tetragonal RbSi (rubidium silicide) [I4_1/acd] by r2SCAN → nearest neighbours (Si–Si) 2.41 Å, nearest neighbours (Rb–Si) 3.61 Å
La4BiTe3 [I4/mmm] by r²SCAN+rVV10 → nearest neighbours (La–Bi) 3.25 Å, nearest neighbours (La–Te) 3.25 Å